When BN [F-43m] is calculated with LDA, the mean electron mass is 0.38 electron masses.